First-principles data

compound; space group; case; theory; electron affinity [eV]
lanthanum orthoantimonate; I41/a; (001) surface, 8.7-Å-thick slab; HSE06; 3.62